Computed values

Task: estimate the LDA result for orthorhombic Mn1 Ta3 in Cmmm, #65.
Answer: density of states N(E) averaged over approximately E_F ± 0.2 eV 0.913 states/eV per atom and Fermi-surface average of v_F 4.201 10⁵ m/s

Q: What does r2SCAN+rVV10 give for hexagonal Al3 Co1 Ge2 Sc3 in P6̄2m, #189 ((101̄0) in-plane biaxial strain of +1.5%)?
A: The density of states N(E) averaged over approximately E_F ± 0.2 eV is 0.298 states/eV per atom, the elastic strain energy is 5.706 meV atom⁻¹ and the average in-plane normal stress (+ tensile, − compressive) is 3.506 GPa.

Task: estimate the revTPSS result for trigonal C2 Ga2 Nb1 Zr3 in P3m1, #156 (cell parameters taken from Zr₃NbAl₂C₂).
Answer: density of states N(E) averaged over approximately E_F ± 0.2 eV 0.362 states/eV per atom

Task: estimate the HSE06 result for trigonal C1 Nb1 W1 in P3̄m1, #164.
Answer: density of states N(E) averaged over approximately E_F ± 0.2 eV 0.326 states/eV per atom

Task: estimate the GW (G₀W₀@PBEsol) result for cubic Co1 Rh3 in Pm3̄m, #221.
Answer: density of states N(E) averaged over approximately E_F ± 0.2 eV 1.377 states/eV per atom and degree of spin polarisation around E_F -13.35 %

Q: What does AM05 give for orthorhombic Hf3 N4 Nb1 in Pmm2, #25?
A: The density of states N(E) averaged over approximately E_F ± 0.2 eV is 0.586 states/eV per atom.

Q: What does PBEsol+SOC give for hexagonal Sn1 Ti2 in P6₃/mmc, #194?
A: The density of states N(E) averaged over approximately E_F ± 0.2 eV is 0.645 states/eV per atom.

Q: What does LDA give for CaZn2In in P4/mmm (on the lattice of CaAu2In)?
A: The density of states N(E) averaged over approximately E_F ± 0.2 eV is 0.522 states/eV per atom and the Fermi-surface average of v_F is 7.582 10⁵ m/s.